Simulation summary

* wurtzite GaN in P63mc, O on N's site next to interstitial F, charge 0: DFT-r2SCAN (remark: such values missed their lab check, which had only other elements) initial-state Ga 2p binding-energy shift from the perfect crystal (mean over 2 atoms 1.9 Å from the defect's centre) 0.25 eV, initial-state Ga 2p binding-energy shift from the perfect crystal (one atom 2.1 Å from the defect's centre) 0.43 eV, initial-state Ga 2p binding-energy shift from the perfect crystal (one atom 2.9 Å from the defect's centre) 0.05 eV, initial-state Ga 2p binding-energy shift from the perfect crystal (mean over 2 atoms 3.1 Å from the defect's centre) -0.10 eV, initial-state Ga 2p binding-energy shift from the perfect crystal (one atom 3.2 Å from the defect's centre) -0.01 eV, initial-state Ga 2p binding-energy shift from the perfect crystal (one atom 3.6 Å from the defect's centre) 0.01 eV
* beta-gallium oxide, Vac$_{\mathrm{Ga}}$, defect charge -3, Ga site with CN = 4, host d(Ga–O) = 1.84–1.87 Å: DFT-r2SCAN (remark: such values missed their lab check, which had only other elements) initial-state Ga 2p binding-energy shift from the perfect crystal (one atom 0.0 Å from the defect's centre) -1.88 eV, initial-state Ga 2p binding-energy shift from the perfect crystal (mean over 4 atoms 2.8 Å from the defect's centre) -1.15 eV, initial-state Ga 2p binding-energy shift from the perfect crystal (mean over 3 atoms 3.4 Å from the defect's centre) -1.01 eV
* gallium arsenide, C$_{\mathrm{As}}$, charge state -1: DFT-r2SCAN (remark: such values missed their lab check, which had only other elements; one k-point can split like atoms by about 0.3 eV) initial-state Ga 2p binding-energy shift from the perfect crystal (mean over 4 atoms 2.0 Å from the defect's centre) -0.31 eV